First-principles data

Zn$_2$LaGeC (Cmcm, orthorhombic), +0.8% (001) biaxial strain by r2SCAN meta-GGA → lattice constant a 3.982 Å, lattice constant b 12.26 Å, lattice constant c 7.248 Å, density 6.652 g/cm³, mean distance to the nearest neighbour 2.249 Å, shortest distance from C to its first shell of neighbours 1.970 Å
Pd$_4$MnSc (F-43m, cubic) by r2SCAN meta-GGA → volume 16.8 Å³/atom
Zn$_4$Mg$_4$S$_7$Se (P3m1, trigonal), -3% (10-10) biaxial strain by HSE06 hybrid DFT → calculated smallest direct gap 3.100 eV, energy relative to the unstrained cell 13.45 meV/atom, mean in-plane stress, positive in tension -3.341 GPa
Ta2W3Ti2 (R-3m) by r2SCAN meta-GGA → volume 16.5 Å³/atom